Computed values

A neutral missing oxygen atom (v(O)) (site 2 of 2) in Mg2YBiO6 (R3, no. 146) (simulation box of 40 atoms) was studied in DD-r2SCANH, where its calculated E_gap (HOMO-LUMO) equals 2.358 eV.
Within PBE0-1/3, substitutional arsenic on the selenium site (As(Se)) (next to 6 Sn) in SrSn2Se3 (P-3m1, no. 164) (1-in-12 replacement) is found to have a calculated E_gap (HOMO-LUMO) of 0.000 eV.
Within GGA-PBEsol, substitutional carbon on the selenium site (C(Se)) in AgInSe2 (R-3m, no. 166) (3.85% C substitution) is found to have a calculated E_gap (HOMO-LUMO) of 0.000 eV.
Within r2SCANh, Ru substituting for Ti in Ruddlesden-Popper Sr2TiO4 (I4/mmm) (1 in 5) is found to have a calculated E_gap (HOMO-LUMO) of 1.556 eV, a total spin magnetic moment of the cell of 2 μ_B and a largest local spin magnetic moment μ_spin of 1.486 μ_B.
Within optPBE-vdW, In7As4Sb3 (R3, no. 146) is found to have a calculated E_gap (HOMO-LUMO) of 0.000 eV.
Within r²SCAN, substitutional molybdenum on the silicon site (Mo(Si)) in hexagonal CrSi2 (1-in-18 replacement) is found to have a calculated E_gap (HOMO-LUMO) of 0.000 eV.
Within DD-RSH-CAM, substitutional cesium on the barium site (Cs(Ba)) (6-fold site) in β-Ba2TiO4 (1-in-8 replacement) is found to have a calculated E_gap (HOMO-LUMO) of 3.943 eV, a total spin magnetic moment of the cell of 1 μ_B and a largest local spin magnetic moment μ_spin of 0.503 μ_B.
Within r2SCANh, UCu2P2O10 (C2/m, no. 12) is found to have a calculated E_gap (HOMO-LUMO) of 3.042 eV and a largest local spin magnetic moment μ_spin of 0.766 μ_B.